We ran r²SCAN on substitutional Ti on the Al site at a perfect basal ⟨a⟩ screw dislocation in aluminum nitride (space group P63mc, hexagonal) (Burgers vector 1/3⟨11-20⟩, line along ⟨11-20⟩, core structure: shuffle set, in the middle of a six-membered ring, one defect per 12.4 Å of line) (remark: not checked against measurements) and found that its transition level above the bulk valence band (+1/0, at the core) is 2.54 eV, its transition level above the bulk valence band (0/-1, at the core) is 3.81 eV, its transition level above the bulk valence band (+1/0, in the bulk) is 3.24 eV and its transition level above the bulk valence band (0/-1, in the bulk) is 4.38 eV. We ran r²SCAN on N replacing C at the Si-core Frank partial of vacancy type in silicon carbide (space group P63mc, hexagonal) (4H polytype, b = 1/4[0001], u = ⟨11-20⟩, stacking-fault plane (0001), lowest-energy core model found, linear defect density 1 per 12.3 Å) (remark: not checked against measurements) and found that its transition level above the bulk valence band (+1/0, at the core) is 1.33 eV. We ran HSE06 on r²SCAN geometries on Cu_Al at the Al core of the 90° Shockley partial dislocation in aluminum arsenide (space group F-43m, cubic) (Burgers vector 1/6⟨112⟩, line along ⟨110⟩, glide plane (111), core structure: glide set, with the double-period reconstruction, one defect per 16.1 Å of line) (remark: not checked against measurements; includes the potential of a charged line, which depends on the cell) and found that its transition level above the bulk valence band (+2/+1, at the core) is 1.15 eV and its transition level above the bulk valence band (+1/0, at the core) is 1.20 eV.